As4Se4Br3Cl [Cm], using the Sb4Se4Br3Cl cell parameters by rVV10 (remark: without LO-TO splitting) => maximum zone-center phonon frequency (no LO-TO splitting) 241 cm^-1
Ni3GaSi2 [P6/mmm] by r²SCAN => c-axis resistivity–mean free path product 8.026 10⁻¹⁶ Ω m²
Pt3CuAl2 [P3m1], under biaxial strain of +3.6% in the (0001) plane, other dimensions fixed by r²SCAN => nearest-neighbor distance averaged over all atoms 2.571 Å, shortest bond length from Cu to its first coordination sphere 2.642 Å, longest Cu bond length in the first coordination shell 2.935 Å
Zr2SSe3 [C2/m] by rVV10 => mean atomic volume 25.4 Å³ per atom
Ir2BiSbP2 [P2_1] by PBEsol => electron effective mass 0.36 m₀
BeCdSn2SbAs3 [Cm] by PBEsol => polycrystalline transverse sound velocity 2.280 km/s, Debye temperature from elastic constants 255.2 K
LuAg2 [I4/mmm] by PBEsol => in-plane ρλ product 14.97 10⁻¹⁶ Ω m², c-axis resistivity–mean free path product 17.58 10⁻¹⁶ Ω m²
Pb5S2Se2Te [R3m] by r²SCAN => mean atomic volume 29.3 Å³ per atom